compound; theory; remark; 0 K thermochemical threshold energy [eV]
the gas-phase ion-pair formation e⁻ + ZrF2(OH)2 → ZrF2(OH)⁺ + OH⁻ + e⁻; B2GP-PLYP-D3(BJ)//ωB97X-D3(BJ); not checked against measurements; 11.12
electron-induced cleavage of a free W(C2H4)(CO)5 molecule into neutral W(C2H4)(CO)4, the CO⁺ fragment ion and 2 outgoing electrons; B2GP-PLYP-D3(BJ)//ωB97X-D3(BJ); not checked against measurements; 15.72